Calculated properties

formula, space group, theory, bulk elastic modulus [GPa]
Ca3Mg2Al4Si4P2, "C2/m, #12", r2SCAN, 63
Cu3TiTa3O11, "P6_322, #182", r²SCAN+U, 204
manganese monoboride, "Cmcm, #63", r2SCAN, 252
NaCuF2, "R-3m, #166", r²SCAN+U, 41
Nb3W2S10, P-3m1, r2SCAN, 40
Ag3Sn5P6, I-43m, r²SCAN+rVV10, 63
NaLi2Sn, "Fm-3m, #225", r2SCAN, 27
Pb6Lu2O9, Cccm, r2SCAN, 37
Sc5C2S3, "R-3m, #166", r2SCAN, 124
KLi2As, Pmmn, r2SCAN, 22
MgIr2O4, "Fd-3m, #227", r2SCAN, 184
DyMgNi4, "F-43m, #216", r2SCAN, 137
Li5SbO5, "C2/m, #12", r2SCAN, 103
LaRh3SiB, P-6m2, LDA, 210
Li2MgSi4Se2S2, "P-3m1, #164", r²SCAN+rVV10, 62
MgIn2Se2S2, "P2/m, #10", r²SCAN+rVV10, 57
C15 TaCr2, -, LDA, 276
BaCo2Ge2, "I4/mmm, #139", r2SCAN, 58
Ca2GaAlO5, "Ima2, #46", r2SCAN, 150
Y3IrO6, "R-3, #148", r2SCAN, 104
ScHfNb2N4, "P-3m1, #164", r2SCAN, 287
Bi2SeS2, "Pnma, #62", r2SCAN, 28
MgSnAsP, "Pna2_1, #33", r2SCAN, 58
Ca7MgPd, "F-43m, #216", r2SCAN, 21
Sc2SbBr2, "P-3m1, #164", PBEsol, 17
In4SeS4, "I4/m, #87", PBEsol, 62
AgAl(AsO4)F, "Pnna, #52", r²SCAN+rVV10, 97
HfNbP, "Pnma, #62", r2SCAN, 186
Ca2Hg2ZrTi3O12, "P2_1/c, #14", r2SCAN, 190
PtSiS, P213, r²SCAN+D4, 163
NbAu4, I4/m, r2SCAN, 168
BiRh2AsTe2, P21, r²SCAN+rVV10, 118